DFT results

hydroxylated monoclinic HfO₂ (1̄11) facet with 2.3 terminal OH and 2.3 μ-OH groups per nm², surface Hf atom (bonded to 6 O, and to O of the adsorbate; 1.6 Å below the adsorbate-free surface's top heavy atom; one of 2 alike) beside intact adsorbed SiPh(OMe)3, at a coverage of 0.76/nm²
functional: r²SCAN ΔSCF on r²SCAN+rVV10 geometries
remark: its lab check passed, but had no case like this; less sure for a transition metal in a compound
hafnium 4f7/2 core-electron binding energy shift (ΔCEBE) from the same level in the substrate: 0.14 eV
initial-state contribution to the substrate-referenced hafnium 4f7/2 binding-energy shift: 0.04 eV
screening component of the substrate-referenced hafnium 4f7/2 binding-energy shift: 0.10 eV

gas-phase electron-impact dissociative ionization ClO + e⁻ → Cl⁺ + O + 2e⁻
functional: PBE0-D3(BJ)//ωB97X-D3(BJ)
remark: not checked against measurements
thermochemical threshold at 0 K: 15.79 eV

Si(100)-(2×1):H,NH₂ (one of each per dimer, NH₂ at the same end of every dimer in a row), band of the Si-N stretch of NH2 bonded to Si (mixed with the motion of the slab's own bonds; one mode per cell) at the reacting site before the step N-H* + SiMe3(NMe2) → N-SiMe3* + HNMe2, 1.2 nm² supercell
functional: GGA-PBEsol
remark: not checked against measurements
IR intensity per cell with the field normal to the surface: 10 km/mol

bilayer of H-WSTe (S-W-Te from the bottom) on MoSe2 in AbA BcB stacking, stacking listed bottom to top, anions in uppercase, layers strained to a common in-plane lattice constant
functional: optB86b-vdW
remark: not checked against measurements
E_VBM − E_vac (top side): -3.860 eV
E_CBM − E_vac (top side): -3.223 eV